Simulation summary

r2SCAN+U+rVV10 gives PbVBr4 in C2/m a formation energy of -1.08 eV/atom.
r2SCAN+U gives MnFe₃Sn₂(PO₄)₆ in R3, No. 146 a formation energy of -2.18 eV/atom.
r²SCAN gives Ti₄Ta₂In₃C₃ in C2/c, No. 15 a formation energy of -0.71 eV/atom.
r2SCAN+rVV10 gives RbKS in Pnma, No. 62 a formation energy of -1.27 eV/atom.
r2SCAN+rVV10 gives Sm₂Te₂S in Cmcm, No. 63 a formation energy of -1.95 eV/atom.
r²SCAN gives CaBe2Ge2-type TbIr₂Si₂ a formation energy of -1.16 eV/atom.
r²SCAN predicts that TiCuSi₂ in I4/mmm, No. 139 has a formation energy of -0.34 eV/atom.
r2SCAN+rVV10 gives TlNpSn₂Cl₈ in P1̄, No. 2 a formation energy of -1.59 eV/atom.
r2SCAN+rVV10 predicts that AgBiMgCl₆ in P3̄1c, No. 163 has a formation energy of -1.42 eV/atom.
r²SCAN gives AgAu₅Si in P4/mmm, No. 123 a formation energy of -0.02 eV/atom.
r2SCAN+U gives Ba3U4O12 in C2/m a formation energy of -3.49 eV/atom.
r²SCAN predicts that weberite-type Nd₃NbO₇ in Cmcm, No. 63 has a formation energy of -3.51 eV/atom.
r²SCAN gives Rh2HfGa in Fm-3m a formation energy of -0.94 eV/atom.
r2SCAN+rVV10 gives Rb₂TlTeS in P2₁/m, No. 11 a formation energy of -0.94 eV/atom.
r²SCAN gives Mg₂Pd₈Si in Immm, No. 71 a formation energy of -0.51 eV/atom.
r²SCAN gives Zr2CoCu in P21/m a formation energy of -0.20 eV/atom.
r2SCAN+rVV10 predicts that Tl3AsSeS3 in P63 has a formation energy of -0.33 eV/atom.
r²SCAN gives Ca₅Ga₂Ge in I4/mcm, No. 140 a formation energy of -0.52 eV/atom.
r²SCAN predicts that La₆Ag₃Zn in P2₁/m, No. 11 has a formation energy of -0.20 eV/atom.
r2SCAN+rVV10 predicts that C14H14ClNO4 in P-1 has a formation energy of -0.25 eV/atom.
r²SCAN gives BaPd₄BiP₂ in P4/mmm, No. 123 a formation energy of -0.63 eV/atom.
r²SCAN predicts that Hf₂ZnGa in P4/mmm, No. 123 has a formation energy of -0.34 eV/atom.
r2SCAN+rVV10 gives Ca₃SnCl₂ in Immm, No. 71 a formation energy of -1.65 eV/atom.
r2SCAN+rVV10 predicts that C7H9LiO9S in P-1 has a formation energy of -0.89 eV/atom.